gas-phase reaction Ti(SiCl3)(NMe2)3 → Ti(NMe2)3 + SiCl3
functional: PBE0-D3(BJ)
Ti-Si internuclear distance to the outgoing ligand in the undissociated reactant: 2.587 Å
cumulative Wiberg-Mayer bond order of the leaving ligand to the remaining fragment: 0.65
inverse compliance constant of the breaking bond: 102 N/m
net Bader charge on the leaving group in the reactant: -0.59 e
bond snapping energy (electronic, unrelaxed fragments): 317 kJ mol⁻¹

gas-phase reaction Ti(SiH3)(NMe2)3 → Ti(NMe2)3 + SiH3
functional: PBE0-D3(BJ)
Ti-Si internuclear distance to the outgoing ligand in the undissociated reactant: 2.607 Å
cumulative Wiberg-Mayer bond order of the leaving ligand to the remaining fragment: 0.78
inverse compliance constant of the breaking bond: 101 N/m
net Bader charge on the leaving group in the reactant: -0.48 e
bond snapping energy (electronic, unrelaxed fragments): 270 kJ mol⁻¹